DFT results

AgInCl4 [I-4, no. 82] / r2SCAN / cell volume per atom: 30.3 Å^3/atom
Y3Ga [P4/mmm] / MS2 / cell volume per atom: 27.9 Å^3/atom
K2CaSnO4 [P2/m, no. 10] / r2SCAN+D3(BJ) / cell volume per atom: 14.7 Å^3/atom
CaMg3Se4 [Cm, no. 8], at a pressure of 1 GPa / HSEsol / cell volume per atom: 25.3 Å^3/atom